Simulation summary

| Compound | Space group | experimental value | Functional | Calculated bandgap energy [eV] |
|---|---|---|---|---|
| YTaO4 (yttrium orthotantalate) | P-4m2 | YTaO4 (phase not stated): optical gap 5.1 eV (undoped, absorption and luminescence spectra) | HSE06@PBE | 4.42 |
| ordered ZrSe0.5Te1.5 | Pm | - | LDA | 0.00 |